1. CH<sub>3</sub>NCNCH<sub>3</sub>* on Si-terminated CoSi<sub>2</sub>(111): rev-vdW-DF2 nearest surface Si distance from adsorbate N 1.83 Å, nearest surface Co distance from adsorbate C 1.94 Å, nearest surface Si distance from adsorbate C 2.34 Å, longest C-N bond length in the adsorbate 1.46 Å
2. NH2 adsorbed on Si(100)-(2×1), with one NH2 and one H on each dimer, and every NH2 on the same side of the row, undissociated, 0.85 molecules/nm²: r2SCAN+rVV10 (remark: at best metastable, as a reacted form is lower in r2SCAN+rVV10; a bond of the surface opens) minimum N-Si distance between adsorbate N and surface Si 1.73 Å, largest change in d(N–H) from the free to the adsorbed molecule -0.016 Å
3. BuNH2 adsorbed on amorphous SiO2 with 4.1 F per nm², undissociated, 0.69 molecules/nm²: r2SCAN+rVV10 (remark: distant slab atoms move, so it may depend on the cell's size; one small patch, and a learned potential made the glass; the surface is metastable, as it has a lower form) minimum N-Si distance between adsorbate N and surface Si 1.91 Å, largest change in d(C–N) from the free to the adsorbed molecule 0.035 Å, largest adsorption-induced change in C-C bond length -0.010 Å
4. SiOCH(CH2N(CH3)2)(CH3) adsorbed on Ni/Si-terminated NiSi(111): rev-vdW-DF2 nearest surface Si distance from adsorbate N 2.09 Å, shortest bond from adsorbate Si to surface Si 2.37 Å, nearest surface Ni distance from adsorbate Si 2.56 Å, r<sub>max</sub>(C–C), adsorbate-internal bonds 1.54 Å, longest C-N bond length in the adsorbate 1.51 Å, C–O bond length in the adsorbate 1.44 Å